Relaxed structures from a DFT study of C on Si's site next to Mg on Si's site in SiC (P63mc); 4H polytype, on the Si site with 4 C at 1.88 to 1.89 Å

They can include metastable forms, forms that only their symmetry keeps from distorting, and reference structures, such as a clean host or a free molecule. Many lattices were held, and may come from another functional. Learned potentials proposed many of the starting structures, and made any amorphous part.

A supercell with the defect (81 C, 1 Mg and 78 Si atoms, charge -2), relaxed in r2SCAN:
160
Lattice="-6.1558 10.6622 0 7.6948 -2.6655 -10.0772 -12.3116 -5.3311 0" pbc="T T T"
Si -6.157 -0.013 -10.073
Si -3.06 0.046 -10.071
Si -0.01 0.041 -10.068
C -1.542 2.659 -8.393
C -6.156 -5.325 -8.188
C -3.084 -5.333 -8.188
C -7.7 -2.667 -8.187
C -4.618 -2.661 -8.191
C -1.54 -2.666 -8.19
C 1.538 -2.662 -8.19
C 4.618 -2.662 -8.188
C -9.233 -0.001 -8.188
C -6.158 -0.004 -8.183
C -3.078 -0.001 -8.185
C 0.005 -0.001 -8.184
C 3.079 -0.001 -8.188
C -10.773 2.662 -8.19
C -7.69 2.666 -8.193
C -4.617 2.666 -8.188
C 1.536 2.666 -8.192
C -6.158 5.333 -8.193
C -0.004 5.332 -8.191
C -3.086 5.335 -8.019
Si -4.621 -6.223 -7.56
Si -6.156 -3.552 -7.554
Si -3.079 -3.552 -7.558
Si 0.007 -3.558 -7.562
Si -7.698 -0.889 -7.555
Si -4.616 -0.887 -7.553
Si -1.537 -0.889 -7.56
Si 1.539 -0.895 -7.559
Si 4.617 -0.894 -7.558
Si -9.232 1.779 -7.561
Si -6.147 1.782 -7.562
Si -3.062 1.795 -7.611
Si -0.025 1.788 -7.611
Si 3.07 1.773 -7.562
Si -7.687 4.446 -7.565
Si -1.565 4.436 -7.608
Si 1.528 4.446 -7.566
Si -3.079 7.088 -7.55
Si -0.009 7.104 -7.562
Si -4.602 4.456 -7.55
C -7.691 -6.213 -5.658
C -9.24 -3.556 -5.669
C -6.154 -3.55 -5.658
C -3.081 -3.553 -5.664
C -10.77 -0.887 -5.667
C -7.696 -0.889 -5.663
C -4.616 -0.89 -5.657
C -1.54 -0.895 -5.664
C 1.538 -0.885 -5.66
C -12.311 1.778 -5.656
C -9.233 1.779 -5.661
C -6.159 1.779 -5.666
C -3.065 1.79 -5.696
C -0.016 1.782 -5.694
C -10.776 4.442 -5.665
C -7.698 4.442 -5.671
C -1.522 4.42 -5.674
C -6.153 7.106 -5.662
C -4.643 4.436 -5.641
C -3.076 7.132 -5.641
Si -3.075 0.011 -5.051
Si 1.529 2.664 -5.054
Si -3.078 5.329 -5.072
Si -9.233 -5.331 -5.036
Si -6.151 -5.327 -5.025
Si -7.699 -2.668 -5.039
Si -4.615 -2.669 -5.003
Si -1.536 -2.676 -5.032
Si -9.232 0 -5.037
Si -6.155 0.005 -5.038
Si -0.005 0.003 -5.048
Si -13.851 2.671 -5.03
Si -10.77 2.67 -5.028
Si -7.696 2.672 -5.032
Si -4.616 2.668 -5.045
Si -1.538 2.669 -5.042
Si -9.232 5.331 -5.049
Si -6.164 5.33 -5.026
Si -0.002 5.324 -5.045
Si -4.614 8 -5.032
C -10.781 -2.669 -3.16
C -7.704 -2.671 -3.167
C -6.157 0.011 -3.164
C -3.077 0.014 -3.173
C -0.003 -0.003 -3.152
C -4.615 2.662 -3.153
C -1.539 2.666 -3.151
C -9.223 5.325 -3.187
C -3.079 5.33 -3.161
C -7.693 7.978 -3.151
C -9.228 -5.331 -3.146
C -4.615 -2.677 -3.11
C -12.309 0.005 -3.15
C -9.234 0 -3.149
C -13.844 2.667 -3.142
C -10.761 2.677 -3.131
C -7.701 2.675 -3.139
C -12.299 5.332 -3.14
C -6.169 5.334 -3.13
C -4.618 7.997 -3.145
Si -10.772 -4.447 -2.52
Si -7.676 -4.439 -2.516
Si -12.313 -1.774 -2.521
Si -9.235 -1.783 -2.517
Si -6.175 -1.765 -2.498
Si -3.059 -1.762 -2.497
Si -13.856 0.888 -2.521
Si -10.767 0.898 -2.515
Si -7.693 0.896 -2.511
Si -4.615 0.884 -2.521
Si -1.542 0.89 -2.513
Si -15.386 3.552 -2.515
Si -12.309 3.558 -2.499
Si -9.226 3.595 -2.483
Si -6.153 3.553 -2.514
Si -3.079 3.555 -2.524
Si -10.724 6.173 -2.451
Si -7.732 6.201 -2.489
Si -4.624 6.217 -2.521
Si -6.164 8.872 -2.511
C -6.318 -1.678 -0.69
C -2.918 -1.673 -0.692
C -10.762 -4.452 -0.624
C -12.313 -1.757 -0.625
C -9.272 -1.782 -0.623
C -13.869 0.878 -0.623
C -10.761 0.92 -0.622
C -7.721 0.942 -0.621
C -4.616 0.89 -0.627
C -1.519 0.925 -0.62
C -15.38 3.55 -0.621
C -12.33 3.521 -0.61
C -6.148 3.551 -0.62
C -3.083 3.554 -0.626
C -9.206 3.716 -0.551
C -10.582 5.926 -0.616
C -7.865 6.115 -0.566
C -13.796 6.221 -0.626
C -4.651 6.215 -0.623
C -6.143 8.848 -0.619
Si -10.787 -2.666 -0.002
Si -13.846 -2.648 -0.002
Si -7.69 -2.641 -0.017
Si -12.309 0.019 -0.003
Si -9.234 0.005 -0.005
Si -6.177 -0.002 -0.017
Si -3.059 -0.007 -0.015
Si -4.618 2.656 -0.003
Si -15.356 5.334 -0.005
Si -12.218 5.308 -0.005
C -9.248 5.285 -0.024
Si -6.215 5.322 0
Si -3.101 5.324 -0.001
Mg -10.764 7.959 -0.038
Si -7.742 7.978 -0.01
Si -4.613 7.993 -0.002
Si -6.16 10.644 -0.006
